DFT results

[vdW-DF2] HfZrGeSiO8 [Pm] (remark: doubtful: the cell and its end members may not have kept one structure): formation energy referenced to the Pm phases of Hf2GeSiO8 and Zr2GeSiO8 = 0.477 meV per atom